compound & space group & theory & computed E$_{g}$ [eV] & measured \\
\hline
NiInSi & I4mm & PW91 & 0.00 & - \\
SiC & P3m1 & rSCAN & 1.32 & SiC (α, P63mc): band gap = 3.0 eV (300 K) \\